Compound & Space group & Theory & ρ [g cm⁻³] & Signed distance to the hull of all other phases (positive above) [meV per atom] & Cohesive energy (E_coh) [eV per atom] & Density of states at the Fermi level [per eV per atom] \\
\hline
CrNbPt5 & C2/m & r²SCAN & 17.32 & 54 & 6.01 & 0.60 \\